Pca2₁ ZrO2 with 18.8% Fe on cation sites, compensated by vacancies on 4.69% of O sites (stress-free, one quasi-random Zr26Fe6O61 cell) was studied in PBEsol (remark: not checked against measurements), where its a equals 5.235 Å, its lattice constant b equals 5.018 Å and its c lattice parameter equals 5.060 Å.
Within r²SCAN, an Al-on-Ti substitution in Pb2ZrTiO6 [R3m] is found to have a d_min(Al–O), q = 0 of 1.91 Å, an off-center displacement of Al (charge state 0) of 0.14 Å, a d_min(Al–O), q = -1 of 1.91 Å and an off-center displacement of Al (charge state -1) of 0.07 Å.
A B-on-As substitution in GaAs (charge -2, no free-carrier scattering, 1e20 defects/cm³) was studied in PBEsol (partly with r²SCAN force constants) + T-matrix and Boltzmann transport (remark: the same calculation in r2SCAN missed its lab check on dopants that give free carriers), where its mean rate of pure mass-difference scattering of phonons by defects at 0.5 THz equals 0.011 ns⁻¹, its mean rate of pure mass-difference scattering of phonons by defects at 1 THz equals 0.19 ns⁻¹, its mean rate of pure mass-difference scattering of phonons by defects at 1.5 THz equals 1.2 ns⁻¹, its mean rate of pure mass-difference scattering of phonons by defects at 2 THz equals 6.2 ns⁻¹, its mean rate of pure mass-difference scattering of phonons by defects at 3 THz equals 26 ns⁻¹ and its mean rate of pure mass-difference scattering of phonons by defects at 4 THz equals 7.8 ns⁻¹.
An In atom (bonded to 5 O; 3.93 Å from the defect) at interstitial H (charge -1; as H on metal; nearest metals Zn at 1.7 Å, In at 2.1 Å, Ga at 2.2 Å, In at 3.2 Å and In at 3.7 Å) in amorphous 4:1:1 indium-gallium-zinc oxide was studied in LAK on r²SCAN geometries (remark: such values missed their lab check, which had only other elements; a learned potential made the glass; usually not the lowest form at this charge; includes a lasting rearrangement of the glass), where its ¹¹⁵In C_Q equals 224 MHz.